Computed values

Task: estimate the derived from the Wannier-Mott model (on r2SCAN's masses and permittivity) and from G₀W₀@r2SCAN result for Tl2B2Se7 in C2/c.
Answer: ratio of the lowest singlet exciton's binding energy to G0W0's least direct gap 4.1 %